According to HSE12s, a (10-10) film of Fe2Ge (t ≈ 11 Å, outermost Fe atoms replaced with Ni) has an average DOS within approximately ±0.2 eV of the Fermi level of 0.234 states/eV per atom, a degree of spin polarisation around E_F of 2.42 % and a highest spin magnetic moment among all atomic sites of 3.253 μB.
According to rVV10, LaGeI in P-3m1, trigonal has a computed band gap of 0.00 eV.
According to HSE06, the (100) surface plane of Sr5N2S2 in C2/m, monoclinic (film 11.3 angstroms in thickness) has a valence band maximum below the vacuum level of 3.59 eV.
According to HSE06, the (110) surface of HfZr2Ag in P4/mmm (6.7 Å film) (remark: doubtful: it includes the strain energy of another functional's geometry) has a γ_surf of 1.76 J/m2.
According to PBEsol+DMFT, the (101) surface plane of Ti2Ge in I4/mcm, tetragonal (film 3.9 angstroms in thickness) has a computed band gap of 0.00 eV.
According to r2SCAN+SOC, the (101) surface of CaIr2Zn4 in I4/mmm (8.2 Å film) has an average DOS within approximately ±0.2 eV of the Fermi level of 0.588 states/eV per atom.
According to HSE06, the (110) surface plane of AuNiTaTi in P4mm, tetragonal (film 6.7 angstroms in thickness) has a computed band gap of 0.00 eV.
According to HSE06, the (010) surface of Ba2AlSiP in P21/m (4.3 Å film) has a γ_surf of 0.43 J/m2.
At the PBEsol level, Al_Si (site 1 of 3) in Mn11Si5 in Pm-3m, cubic (1 in every 10 substituted) (remark: doubtful: the cells may be in different spin or electronic states, so their differences needn't come from the stated change) shows a substitution energy E_sub of 0.70 eV.
At the HSE06 level, As_Sb (next to 1 Ga and 3 In) in AlGa2In3Sb6 in Pm, monoclinic (1 in every 12 substituted) shows a computed largest energy gap near the Fermi level of 0.498 eV and a computed ε(lowest unoccupied) − ε(highest occupied) of 0.498 eV.
According to HSE06, Nb3Co in Pm-3n has an average DOS within approximately ±0.4 eV of the Fermi level of 0.579 states/eV per atom.
At the PBEsol level, Cu3SbTeS3 in Cm, monoclinic shows an average DOS within approximately ±0.4 eV of the Fermi level of 0.429 states/eV per atom and an enthalpy of mixing ΔH_mix from the I-42m end members Cu3SbS4 and Cu3SbTe4 of 23.58 meV/atom.
According to vdW-DF-cx, Pt substituting for W in WB in C2/c (1 in 14) has an average DOS within approximately ±0.4 eV of the Fermi level of 0.382 states/eV per atom.
At the optB88-vdW level, Ta substituting for W (site 1 of 4) in W4STe7 in P1 (1 in 8) shows a substitution energy E_sub of -1.07 eV.
At the HSE12s level, the (100) surface plane of AlInMg in P4/nmm, tetragonal (film 9.3 angstroms in thickness) shows a computed band gap of 0.00 eV.
According to HSE12s, GaV4C3 in P6_3/mmc, hexagonal has an average DOS within approximately ±0.4 eV of the Fermi level of 0.306 states/eV per atom.